CHGNet 0.3.0 (machine-learned potential) gives Rh8Ge in I4/mmm (-3% biaxial strain in the (110) plane) an energy difference ΔE with respect to the unstrained lattice of 13.35 meV/atom and an average in-plane stress (σxx + σyy)/2 (tensile > 0) of -5.251 GPa.
mBEEF gives SnCuNi₂ in Pmmn a formation energy from the elements of -0.17 eV atom⁻¹.